DFT results

According to r²SCAN, A15 V3Au (Pm-3n) (+1.6% biaxial strain in the (110) plane, other dimensions held) has a computed bandgap energy of 0.00 eV. When unstrained V3Au (A15, Pm-3n) is measured, the band gap is 0 eV (a metal, no gap).